DFT results

We ran DFT (r2SCAN) on LaEuO2I2 [Pmma] and found that its density is 5.98 g/cm³, its energy above competing phases is 10 meV/atom, its cohesive energy is 5.15 eV/atom and its states at Fermi level is 0.65 per eV per atom.
We ran DFT (r2SCAN) on CuBr [No. 136] (nonmagnetic calculation) and found that its density is 5.15 g/cm³ and its cohesive energy is 2.93 eV/atom. When CuBr (F-43m) is measured, the cohesive energy is 132.8 kcal/mol. When CuBr (γ, F-43m) is measured, the density is 5.26 g/cm³ (X-ray density).
We ran DFT (r2SCAN) on KNaLiP [No. 216] and found that its density is 2.01 g/cm³, its energy above competing phases is 103 meV/atom and its cohesive energy is 2.18 eV/atom.
We ran DFT (PBE) on Ti7B10N2 [R-3m] and found that its density is 4.69 g/cm³, its energy above competing phases is 11 meV/atom, its cohesive energy is 6.98 eV/atom and its states at Fermi level is 0.16 per eV per atom.